When a Mg–Sc defect pair (MgHf–ScHf) in HfO2 (space group Pca21, orthorhombic) (charge 0, spin 1/2, about C1 symmetry, nucleus: O with 3 Hf at 2.05 to 2.26 Å, 2.48 Å from the atom with the most spin) is calculated with DD-PBE0 on HSE06 geometries (remark: a lower, rearranged state exists; the electron may be partly the host's own; the sign means little, as η is near 1), the electric quadrupole interaction constant eQV_zz/h of O-17 is 2.28 MHz.